Computed values

SrY5Se6 (space group C2/m) by r2SCAN+rVV10 -> position of the reflectivity dip 420 nm, reflectance R(λ_dip) 6 %
tetragonal Ti4Mn5Al (space group #123) by DFT-r2SCAN -> position of the reflectivity dip 540 nm, reflectance R(λ_dip) 44 %
B2 NiGa by DFT-r2SCAN -> position of the reflectivity dip 630 nm, reflectance R(λ_dip) 38 %
rhombohedral AgGaAl2 (space group #166) by DFT-r2SCAN -> position of the reflectivity dip 620 nm, reflectance R(λ_dip) 77 %
orthorhombic Sr2PdAgAl4 (space group #38) by DFT-r2SCAN -> position of the reflectivity dip 550 nm, reflectance R(λ_dip) 43 %
hexagonal NbC (space group #194) by DFT-r2SCAN -> position of the reflectivity dip 390 nm, reflectance R(λ_dip) 42 %
trigonal V2C (space group #164) by DFT-r2SCAN -> position of the reflectivity dip 670 nm, reflectance R(λ_dip) 54 %
orthorhombic Nb3Co5 (space group #65) by DFT-r2SCAN -> position of the reflectivity dip 560 nm, reflectance R(λ_dip) 54 %
Ag6Al (space group I4/mmm) by DFT-r2SCAN -> position of the reflectivity dip 610 nm, reflectance R(λ_dip) 68 %
tetragonal YMgPt6 (space group #123) by DFT-r2SCAN -> position of the reflectivity dip 630 nm, reflectance R(λ_dip) 50 %
cubic ordered Ba0.75Sr0.25Au (space group #229) by DFT-r2SCAN -> position of the reflectivity dip 430 nm, reflectance R(λ_dip) 11 %
hexagonal ScPd3Ga2 (space group #194) by DFT-r2SCAN -> position of the reflectivity dip 570 nm, reflectance R(λ_dip) 35 %
YRhC2 (space group Amm2) by DFT-r2SCAN -> position of the reflectivity dip 420 nm, reflectance R(λ_dip) 34 %
hexagonal ZrNb2B6 (space group #191) by DFT-r2SCAN -> position of the reflectivity dip 420 nm, reflectance R(λ_dip) 38 %
cubic TiMo2Al (space group #216) by DFT-r2SCAN -> position of the reflectivity dip 600 nm, reflectance R(λ_dip) 51 %
CaRu2Ge2 (space group Fddd) by DFT-r2SCAN -> position of the reflectivity dip 660 nm, reflectance R(λ_dip) 41 %
Ba6Mg5Ag (space group Cmmm) by DFT-r2SCAN -> position of the reflectivity dip 700 nm, reflectance R(λ_dip) 42 %
LaPtAu4 (space group R3m) by DFT-r2SCAN -> position of the reflectivity dip 560 nm, reflectance R(λ_dip) 50 %
hexagonal YRh2Al3 (space group #191) by DFT-r2SCAN -> position of the reflectivity dip 400 nm, reflectance R(λ_dip) 30 %
hexagonal Zr2PN (space group #194) by DFT-r2SCAN -> position of the reflectivity dip 520 nm, reflectance R(λ_dip) 49 %
YAu2Zn4 (space group Cmmm) by DFT-r2SCAN -> position of the reflectivity dip 620 nm, reflectance R(λ_dip) 60 %
rhombohedral BaIrSi2 (space group #166) by DFT-r2SCAN -> position of the reflectivity dip 430 nm, reflectance R(λ_dip) 27 %
monoclinic Pt3Al5Si (space group #15) by DFT-r2SCAN -> position of the reflectivity dip 410 nm, reflectance R(λ_dip) 22 %
orthorhombic BiRh3O6 (space group #65) by DFT-r2SCAN -> position of the reflectivity dip 700 nm, reflectance R(λ_dip) 24 %